Simulation summary

At the r²SCAN level, a Ga atom (bonded to 4 O; to 5 O without the defect; 3.07 Å from the defect) at an O vacancy holding two H (charge 0; as two H on metals; the missing O was bonded to 1 In, 2 Ga and 1 Zn; nearest metals Ga at 1.7 Å, Zn at 1.8 Å, In at 2.2 Å, Ga at 3.1 Å and In at 3.7 Å) in amorphous multicomponent oxide with In, Ga and Zn cations in a mole ratio of 2:1:1 (remark: not checked against measurements; a learned potential made the glass; with the core hole its sign may differ) shows a Ga 1s BE shift (initial state only) vs. mean Ga BE of the defect-free film of -0.18 eV and an initial-state Ga 1s core-level shift (CLS) from the same atom's binding energy in the pristine structure of -0.50 eV.

According to PBE0-D3(BJ)//ωB97X-D3(BJ), gaseous Rh(CH3O)3F3 (remark: the doublet is spin-contaminated, so the true gap may be twice this) has a doublet–quartet gap, E_doublet − E_quartet of 9.3 kJ/mol.

According to r2SCAN+rVV10//rev-vdW-DF2, the surface reaction SiCl4* → SiCl3* + Cl* on silicon-terminated CoSi2(111) precovered with 0.7 iPr-dad/nm² (1.49 nm² cell, iPr-dad: 1,4-diisopropyl-1,4-diazabutadiene) (remark: the same calculation in rev-vdW-DF2 missed its lab check on clean surfaces' barriers) has an activation barrier relative to the adsorbed reactant of 1.12 eV and an E_TS relative to the gas-phase reactant of 0.59 eV.

According to HSE, an aluminum–beryllium defect pair (Al_Ga–Be_Ga) in β-Ga2O3 (charge 0, spin 1/2, on the Ga site with 4 O at a mean 1.84 Å and the Ga site with 6 O at a mean 2.00 Å, about C1 symmetry, nucleus: O with 1 Be at 1.60 Å and 2 Ga at 1.83 to 1.94 Å, 2.7 Å from the atom with the most spin, the lower in isotropic coupling's size of 2 such) has a spin-up minus spin-down p occupation in the atom's PAW sphere of 0.019 electrons.

At the DD-RSH-CAM level, Ba on Ga's site in zinc-blende GaP in F-43m shows a shortest Ba–P separation, defect charge +1 of 2.85 angstrom, a distance of the Ba atom from the lattice site, charge +1 of 1.16 angstrom, a shortest Ba–P separation, defect charge 0 of 2.81 angstrom, a distance of the Ba atom from the lattice site, charge 0 of 1.02 angstrom, a shortest Ba–P separation, defect charge -1 of 2.87 angstrom and a distance of the Ba atom from the lattice site, charge -1 of 0.98 angstrom.

At the HSE06 on r2SCAN geometries level, an O atom (bonded to 3 In and 1 Zn; 2.17 Å from the defect) at an O vacancy holding two H (charge +2; as one H on metal and a hydroxyl; the missing O was bonded to 3 In; nearest metals In at 2.0 Å, In at 2.1 Å, In at 2.3 Å, Zn at 3.4 Å and In at 3.6 Å) in amorphous InZnO_x (In/Zn = 5/1) (remark: such values missed their lab check; a learned potential made the glass) shows an oxygen-17 quadrupolar coupling C_Q of 2.21 MHz.

According to r2SCAN+rVV10, the reaction O-H* + As(NMe2)3 → O-As(NMe2)2* + HNMe2 (first ligand exchange) on hydroxylated Al2O3(0001) of the α phase, with 15.3 bridging OH groups per nm² (in-plane supercell area of 1.37 nm²) has a zero-point energy correction to the activation barrier from the adsorbed state of 0.00 eV, a ZPE(TS) − ZPE(separated reactants) of 0.02 eV, a ZPE contribution to the adsorption energy of the intact reactant of 0.03 eV and a ZPE(separated products) − ZPE(separated reactants) of -0.03 eV.

According to HSE06-D3(BJ)//r2SCAN+rVV10 with a ωB97M-V cluster correction, the reaction O-AlEt2* + H2 → O-AlHEt* + C2H6 (co-reactant's ligand exchange; following O-H* + AlEt3 → O-AlEt2* + C2H6; the grafted Al is bonded to one O and one OH of the surface) on OH-terminated α-cristobalite SiO2(101) with 4.9 OH nm⁻² as single silanols (in-plane supercell area of 1.63 nm²) (remark: r2SCAN+rVV10 missed its lab check on barriers) has an activation energy from the adsorbed state of 1.79 eV, a TS energy relative to isolated reactants of 1.71 eV and a reverse barrier height measured from the adsorbed product state of 1.63 eV.

At the r2SCAN+rVV10//rev-vdW-DF2 level, scission of surface-bound CCHCHCHC into surface-bound CHCHCHC and a carbon adatom on Pt(111) (remark: not checked against measurements) shows an energy change of the surface reaction, each species adsorbed on its own of 0.42 eV.

At the LAK on r2SCAN geometries level, a Ga atom (bonded to 4 O at 1.83 to 1.87 Å) in amorphous multicomponent oxide with In, Ga and Zn cations in a mole ratio of 2:1:2 (sample 7, generated by quenching, no defect introduced) (remark: such values missed their lab check; a learned potential made the glass) shows a ⁷¹Ga NMR quadrupolar coupling parameter C_Q of -10.2 MHz.

According to r2SCAN+rVV10, the reaction O-H* + O-ZnMe* → (O)2Zn* + CH4 (later ligand exchange; following O-H* + ZnMe2 → O-ZnMe* + CH4; the grafted Zn is bonded to one O and one OH of the surface) on hydroxylated wz-ZnO(0001) at a bridging-OH density of 5.6 nm⁻² (in-plane supercell area of 1.08 nm²) (remark: not checked against measurements; may be largely strain; the polar slab has an unscreened field) has an E(separated products) − E(initial state) of 1.02 eV, a reaction energy to the adsorbed products, before desorption of 0.82 eV and a desorption energy of the gas-phase product of 0.20 eV.

At the GGA-PBEsol level, a 2-atom Mg cluster on bare tetragonal W2N(001), of the β-Mo2N type (lowest heaped or upright form) (remark: the heaped form may be barely stable, or a saddle; the surface is metastable, as it has a lower form) shows a minimum intra-cluster Mg-Mg bond length of 3.08 angstrom, a closest contact with a surface N atom of 2.14 angstrom, a cluster net charge from Bader analysis of 1.02 e, a sum of the Hirshfeld spin moments of the cluster atoms of 0.0 μB and a cluster/support interaction energy with the isolated cluster kept at its adsorbed geometry (positive for attraction) of 2.19 eV.

According to r²SCAN, an O atom (bonded to 3 Ga and 1 Zn; 3.90 Å from the defect) at interstitial H (charge +1; as a hydroxyl; nearest metals Ga at 2.4 Å, Ga at 2.5 Å, Ga at 2.7 Å, Ga at 3.1 Å and Ga at 3.4 Å) in amorphous GaZnO_x (Ga/Zn = 5/1) (remark: such values missed their lab check; a learned potential made the glass; includes a lasting rearrangement of the glass) has an oxygen-17 quadrupolar coupling C_Q of 3.66 MHz and a η (EFG) of 0.42.

According to r2SCAN+rVV10, SiHMe3 adsorbed on θ-TaN(0001), with a full layer of NH in the places of the next N (1.12 intact molecules per nm²) (remark: not checked against measurements; an idealized termination) has an E_ad (negative values indicate attraction to the surface) of -0.45 eV.

According to ωB97M-V/SMD//B3LYP-D4, the aqueous cleavage of the Si-Si bond of Si(SiH3)3-SiH3 (a cluster model of silicon) by water (helped by NH3) (3 further explicit waters, etchant at 1 mol/L, associative path) (remark: this method missed its lab check; the change with temperature is unreliable) has a Gibbs free energy barrier at 80 °C (largest rise from the reactants or any preceding minimum) of 120.4 kJ/mol and a log10 of the Eyring rate constant per bond (s⁻¹) at 80 °C and 1 M etchant of -4.9.

According to r2SCAN on r2SCAN+rVV10 geometries, a C atom (bonded to 3 H, and to 3 Mo of the surface) of intact adsorbed CH3 on bare Mo(110) (coverage 0.89 per nm²) has a ground-state q_Bader(C) of -0.63 e, a Bader charge on core-ionised C, counting the hole's positive charge of -1.28 e and an increase in the adsorbate's Bader electron population with the core hole (an overestimate of the charge transfer) of 0.58.